First-principles data

- F_i in a-Ga2O3, site where it relaxes to a fluoride ion in charge state -1, F coordinated to two Ga atoms at 1.86 and 1.99 Å, EF at the CBM, relative to ½F2: HISS (remark: a learned potential made the glass; not checked against measurements; one site in one model) E_form, charge state -1 -4.66 eV
- SiH3SiH2* on Ni/Si-terminated NiSi(111) bearing 1.9 pre-adsorbed 1-dimethylamino-2-propoxide (dmap) ligands per nm², 1.54 nm² cell, dmap: 1-dimethylamino-2-propoxide: rev-vdW-DF2 (remark: this method missed its lab check on clean surfaces; the layer has a lower arrangement that the search missed) formation energy relative to SiH4(g) and H2(g) -0.79 eV
- an O vacancy near the interface of GeO2 on Ge(111), 1.4 Å into the amorphous GeO2 from interface 1, at a site bonded to 2 Ge, Fermi level at the VBM of Ge, against O2 molecules: HISS (remark: one site in one model; not checked against measurements) E_form(q = +2) 4.81 eV, E_form(q = 0) 3.32 eV
- oxygen adatom on fluorine-precovered iridium (211) (12.8 × 10¹⁴ F atoms/cm²), in-plane cell area 1.09 nm²: rev-vdW-DF2 (remark: this method missed its lab check on clean surfaces; the layer rearranges into a higher form than its reference, and a lower one may exist) formation energy relative to H2O(g) and H2(g) 1.06 eV, change in adsorption energy relative to the clean surface (positive = weaker binding) 1.26 eV
- SiH3 adsorbed on Si-terminated TaSi2(10-12) with 11.8 × 10¹⁴ atoms/cm² of predeposited Si, in-plane cell area 1.53 nm²: RPBE//rev-vdW-DF2 (remark: the same calculation in rev-vdW-DF2 missed its lab check on clean surfaces) formation energy relative to SiH4(g) and H2(g) -0.53 eV, change in adsorption energy relative to the clean surface (positive = weaker binding) -0.16 eV
- SiH3SiH2 adsorbed on Si-terminated Mo3Si(110) with 8.9 × 10¹⁴ atoms/cm² of predeposited Si, in-plane cell area 1.35 nm²: optB88-vdW//rev-vdW-DF2 (remark: the same calculation in rev-vdW-DF2 missed its lab check on clean surfaces) formation energy relative to SiH4(g) and H2(g) -0.87 eV
- H adatom on Si-terminated NiSi2(111) at an Si precoverage of 10.4 nm⁻², in-plane cell area 1.15 nm²: r²SCAN+rVV10//rev-vdW-DF2 (remark: the same calculation in rev-vdW-DF2 missed its lab check on clean surfaces) E_form (ref. H2(g)) -0.69 eV, change in adsorption energy relative to the clean surface (positive = weaker binding) -0.27 eV
- N on O's site near the interface of amorphous HfO2 on amorphous InGa3Zn2O8, 1.9 Å into the amorphous HfO2 from interface 1, at a site bonded to 3 Hf + 1 Zn, Fermi level at the VBM of amorphous InGa3Zn2O8, against N2 molecules and O2 molecules: HISS (remark: one site in one model; includes a wider rearrangement of the stack; not checked against measurements) E_form(q = +2) -0.94 eV, E_form(q = +1) 1.76 eV
- V_O in a-Sn-Zn-O (Sn:Zn = 1:2), site average, EF at the conduction-band edge, referenced to ½O2: DD-PBE0 (remark: a learned potential made the glass; not checked against measurements) E_form, charge state +2 3.99 eV
- Ge on Si's site near the interface of SiO2 on Si0.75Ge0.25(001) strained to Si, 1.8 Å into the amorphous SiO2 from interface 2, at a site bonded to 4 O, Fermi level at the VBM of Si0.75Ge0.25, against Ge and Si: DFT (r2SCAN) (remark: one site in one model; not checked against measurements) E_form(q = 0) 3.30 eV
- CHCNH adsorbed on Al/Cu-terminated θ-CuAl2(101): r²SCAN+rVV10//rev-vdW-DF2 (remark: the same calculation in rev-vdW-DF2 missed its lab check) formation energy w.r.t. CH4(g) + NH3(g) + H2(g) 3.20 eV
- CHCHNH adspecies on the Al termination of Ni2Al3(10-11): r²SCAN+rVV10//rev-vdW-DF2 (remark: the same calculation in rev-vdW-DF2 missed its lab check) formation energy w.r.t. CH4(g) + NH3(g) + H2(g) 1.17 eV
- CH3CHI adsorbed on (CH3)3CN-precovered Mo(110) with 2.9 (CH3)3CN per nm², in-plane cell area 1.75 nm²: RPBE//rev-vdW-DF2 (remark: the same calculation in rev-vdW-DF2 missed its lab check on clean surfaces) formation energy w.r.t. CH4(g) + HI(g) + H2(g) 3.96 eV
- H_i close to the Ge(001)–Al2O3 boundary, 4.6 Å into the amorphous Al2O3 from interface 1, the upper (001) face of Ge against Al2O3, bonded to 1 O at charge +1, bonded to 2 Al at charge -1, Fermi level at the VBM of Ge, against H2 molecules: hybrid DFT (HSE06) (remark: one site in one model; includes a wider rearrangement of the stack; not checked against measurements) E_form(q = +1) -1.15 eV
- atomic H on Al–Ir-terminated IrAl(110) in the presence of 7.8 preadsorbed H per nm², in-plane cell area 1.02 nm²: r²SCAN+rVV10//rev-vdW-DF2 (remark: the same calculation in rev-vdW-DF2 missed its lab check on clean surfaces) E_form (ref. H2(g)) -0.70 eV, change in adsorption energy relative to the clean surface (positive = weaker binding) 0.03 eV
- F interstitial in 2:1:2 (In:Ga:Zn) amorphous In-Ga-Zn oxide, site where it relaxes to a fluoride ion in the -1 charge state, F coordinated to two Zn (1.94, 2.15 Å) and one In (2.36 Å), Fermi level at the CBM, referenced to ½F2: HISS (remark: a learned potential made the glass; not checked against measurements; one site in one model; includes a lasting rearrangement of the glass) E_form, charge state -1 -4.04 eV
- Sn on Ga's site near the interface of amorphous HfO2 on amorphous InGaZnO4, 6.2 Å into the amorphous InGaZnO4 from interface 1, at a site bonded to 4 O, Fermi level at the VBM of amorphous InGaZnO4, against grey Sn and α-Ga: DFT (r2SCAN) (remark: one site in one model; not checked against measurements) E_form(q = +1) -0.34 eV
- Al(CH3) adsorbed on Al/Co-terminated CoAl(110) precovered with 7.7 Al(CH3) per nm², 0.91 nm² cell: rev-vdW-DF2 (remark: this method missed its lab check on clean surfaces) formation energy w.r.t. Al(s) + CH4(g) + H2(g) -0.03 eV, change in adsorption energy relative to the clean surface (positive = weaker binding) 0.91 eV
- CH2CHCH2 adsorbed on Pt(111): RPBE//rev-vdW-DF2 (remark: the same calculation in rev-vdW-DF2 missed its lab check) formation energy relative to CH4(g) and H2(g) 2.93 eV
- interstitial H near the interfaces of Hf0.5Zr0.5O2 on an interfacial SiO2 layer on Si(001), 2.1 Å into the amorphous SiO2 from interface 2, the first interface of SiO2 with Hf0.5Zr0.5O2, bonded to 1 O at charge +1, bonded to 1 Hf at charge -1, Fermi level at the VBM of Si, against H2 molecules: DFT (r2SCAN) (remark: one site in one model; not converged with the cell's size; not checked against measurements) E_form(q = +1) 0.41 eV
- interstitial F in amorphous In-Ga-Zn oxide (In:Ga:Zn = 1:3:2), at a site where it rests at charge -1 as a fluoride ion, with F bonded to Zn at 1.95 Å, Ga at 1.98 Å, Fermi level at the conduction band minimum, against ½F2: hybrid DFT (HSE06) (remark: a learned potential made the glass; not checked against measurements; one site in one model) E_form, charge state -1 -3.45 eV
- interstitial O in amorphous In-Ga-Zn oxide (In:Ga:Zn = 3:1:1), at a site where it rests at charge 0 as a peroxide ion, with O bonded to In at 2.23 Å, In at 2.26 Å, and O bonded to In at 2.08 Å, Ga at 2.14 Å, Fermi level at the conduction band minimum, against ½O2: DFT (r2SCAN) (remark: a learned potential made the glass; not checked against measurements, and a related check on crystals missed; a single hole may be bound too weakly; one site in one model; includes a lasting rearrangement of the glass) E_form, charge state -1 0.35 eV
- Ta(CH3OH)(CH3O)4(NH2) adsorbed on the N-terminated (10-11) surface of ε-TaN: r²SCAN+rVV10//rev-vdW-DF2 (remark: the same calculation in rev-vdW-DF2 missed its lab check; some starts fell apart, so it may be short-lived) formation energy E_f with respect to solid tantalum and gaseous CH4, H2O, NH3 and H2 -2.66 eV
- O_C defect near the polar-face SiO2/4H-SiC interface, 0.5 Å into the 4H-SiC from interface 1, the Si face, (0001), of 4H-SiC against SiO2, at a site bonded to 4 Si, Fermi level at the VBM of 4H-SiC, against O2 molecules and graphite: HISS (remark: one site in one model; not checked against measurements) E_form(q = +2) -4.72 eV, E_form(q = 0) -0.55 eV
- C_Si near the SiO2/Si3N4 interface, 1.8 Å into the amorphous SiO2 from interface 2, at a site bonded to 1 N + 3 O, Fermi level at the VBM of amorphous Si3N4, against graphite and Si: hybrid DFT (HSE06) (remark: one site in one model; includes a wider rearrangement of the stack; its depth differs with its charge; not checked against measurements) E_form(q = -1) 9.46 eV, E_form(q = -2) 12.32 eV
- a Si vacancy near the interface of Si2N2O on Si(001), 0.9 Å into the Si from interface 2, at a site bonded to 1 N + 1 O + 2 Si, Fermi level at the VBM of Si, against Si: DFT (r2SCAN) (remark: one site in one model; not checked against measurements) E_form(q = +1) 2.70 eV
- W on Hf's site near the interface of amorphous HfO2 on monolayer WSe2, 1.8 Å into the amorphous HfO2 from interface 1, at a site bonded to 5 O, Fermi level at the VBM of monolayer WSe2, against bcc W and hcp Hf: r²SCAN+rVV10 (remark: one site in one model; includes a wider rearrangement of the stack; not checked against measurements) E_form(q = +2) 4.23 eV, E_form(q = +1) 4.61 eV
- an O vacancy near the interface of SiO2 on the polar faces of Al0.25Ga0.75N, 5.8 Å into the amorphous SiO2 from interface 2, the N face, (000-1), of Al0.25Ga0.75N against SiO2, at a site bonded to 2 Si, Fermi level at the VBM of Al0.25Ga0.75N, against O2 molecules: hybrid DFT (HSE06) (remark: one site in one model; a nearby site is lower; a lower state of another sort isn't counted; not checked against measurements) E_form(q = +1) 4.07 eV
- SiHI2 adsorbate on Si-terminated NbSi2(10-12) bearing 5.2 I atoms nm⁻², in-plane cell area 1.53 nm²: r²SCAN+rVV10//rev-vdW-DF2 (remark: the same calculation in rev-vdW-DF2 missed its lab check on clean surfaces; the surface itself rearranges) formation energy w.r.t. HI(g) + SiH4(g) + H2(g) -2.00 eV
- near-interfacial O_i defect in an a-Al2O3/a-In3GaZn2O8 stack, 5.0 Å from interface 2 on the a-Al2O3 side, q = 0: 2 Al + 1 O neighbours, q = -2: 3 Al neighbours, EF = E_VBM(a-In3GaZn2O8), O2 molecule as reference: HISS (remark: one site in one model; its depth differs with its charge; not checked against measurements) E_form(q = -1) 3.80 eV, E_form(q = -2) 5.06 eV
- O-site Cl dopant in amorphous InGaZnO (In/Ga/Zn = 2/3/1), O site with initial bond lengths O–Ga 1.88 and 2.02 Å, O–Zn 2.12 Å, O–In 2.22 Å, Fermi level at the CBM, chemical potentials from ½Cl2 and ½O2: HISS (remark: a learned potential made the glass; not checked against measurements; one site in one model; includes a lasting rearrangement of the glass) E_form, charge state +1 2.42 eV
- atomic H adsorbed on Si-terminated MnP-type RhSi(011) (axes b < a < c) precovered with 8.8 Cl per nm², 1.58 nm² cell: optB88-vdW//rev-vdW-DF2 (remark: the same calculation in rev-vdW-DF2 missed its lab check on clean surfaces) E_form (ref. H2(g)) -0.28 eV, change in adsorption energy relative to the clean surface (positive = weaker binding) 0.03 eV